First-principles data

ordered Ga0.5Al0.5As0.5Sb0.5 (space group P3m1), at 0.5 GPa / CHGNet 0.3.0 (machine-learned potential) (remark: without LO-TO splitting) / top zone-centre optical mode: 243 1/cm